Calculated properties

Formula & Space group & Functional & Average DOS within approximately ±0.2 eV of the Fermi level [states/eV per atom] & Near-EF spin polarization [%] & Largest local spin magnetic moment μ_spin [μB] \\
\hline
MoFe2B4 & Immm, #71 & GGA-PBEsol & 0.537 & -62.44 & 0.717 \\